Sr2ZrTiO6 (I4/m), (100) surface, 5.6 Å film | LDA+U (remark: doubtful: it includes the strain energy of another functional's geometry) | surface energy γ 1.4 J m-2
alpha-Fe (001), film 5.6 angstroms in thickness | EAM (force field) | surface energy γ 1.8 J m-2 [experiment: Fe (Im-3m): mean surface energy = 2.1 J/m² (generally measured just below the melting point)]
HgCd₂MgSe₄ (010) (No. 8), film 4.3 angstroms in thickness | AM05 | surface energy γ 0.3 J m-2
CsK3Cl4 (R-3m), (11-20) surface, 9.2 Å film | PET-OMat-S (machine-learned potential) | surface energy γ 0.2 J m-2
NiCo₂Ti₃Si₃ (110) (No. 38), film 5.2 angstroms in thickness | DFT-r2SCAN (remark: doubtful: it includes the strain energy of another functional's geometry) | surface energy γ 2.7 J m-2
CdBaSbF (100) (No. 129), film 9.3 angstroms in thickness | PET-MAD-S 1.6 (machine-learned potential) | surface energy γ 0.6 J m-2
In2Al2PAs3 (Cm), (010) surface, 4.1 Å film | PET-MAD-S 1.6+D3(BJ) (machine-learned potential) | surface energy γ 0.7 J m-2
Ga2AlPAs2 (Cm), (010) surface, 7.9 Å film | SevenNet-l3i5 (machine-learned potential) | surface energy γ 0.7 J m-2
bct In (100), film 10.1 angstroms in thickness | PET-OMAD-S (machine-learned potential) (remark: doubtful) | surface energy γ 0.5 J m-2 [experiment: In (I4/mmm): mean surface energy = 0.674 J/m² (high temperature, near melting point)]
NiTiSi₂ (100) (No. 31), film 3.8 angstroms in thickness | r2SCAN+rVV10 (remark: doubtful: it includes the strain energy of another functional's geometry) | surface energy γ 1.8 J m-2
GaAlSb2 (Cm), (010) surface, 11.0 Å film | WC (remark: doubtful: it includes the strain energy of another functional's geometry) | surface energy γ 0.5 J m-2
Zr₂CN (11-20) (No. 166), film 6.5 angstroms in thickness | DFT-PBEsol | surface energy γ 3.2 J m-2
CaCdAsBr (P-6m2), (11-20) surface, 9.6 Å film | DFT-PBEsol | surface energy γ 0.1 J m-2
Cu2CdSnO4 (C2/m), (010) surface, 8.1 Å film | optB88-vdW (remark: doubtful: it includes the strain energy of another functional's geometry) | surface energy γ 1.1 J m-2
GaCo₃ (0001) (No. 194), film 4.0 angstroms in thickness | DFT-r2SCAN (remark: doubtful: it includes the strain energy of another functional's geometry) | surface energy γ 1.5 J m-2
ZnCdSe₂ (11-20) (No. 156), film 4.1 angstroms in thickness | PET-OMat-S (machine-learned potential) | surface energy γ 0.2 J m-2
Al₂O₃ (11-20) (No. 160), film 6.0 angstroms in thickness | MACE-MPA-0 (machine-learned potential) | surface energy γ 1.0 J m-2 [experiment: Al2O3 (phase not stated): mean surface energy = 0.905 J/m² (polycrystal)]
Bi₂O₂Se (100) (No. 139), film 5.8 angstroms in thickness | DFT-PBE | surface energy γ 0.8 J m-2
Pb4SnSe5 (I4/mmm), (110) surface, 6.1 Å film | DFT-PBEsol | surface energy γ 0.2 J m-2
Al₆As₂PSb₃ (010) (No. 8), film 18.7 angstroms in thickness | PW91 (remark: doubtful: it includes the strain energy of another functional's geometry) | surface energy γ 0.5 J m-2
Al₄GaAs₅ (010) (No. 44), film 10.1 angstroms in thickness | DFT-PBEsol | surface energy γ 0.8 J m-2
tetragonal HfO₂ (100), film 5.4 angstroms in thickness | revPBE (remark: doubtful: it includes the strain energy of another functional's geometry) | surface energy γ 1.6 J m-2
CrWNb₂N₂ (110) (No. 99), film 6.5 angstroms in thickness | DFT-r2SCAN (remark: doubtful) | surface energy γ 2.5 J m-2
Al2CTe (R3m), (11-20) surface, 3.6 Å film | DFT-PBE (remark: doubtful: it includes the strain energy of another functional's geometry) | surface energy γ 0.4 J m-2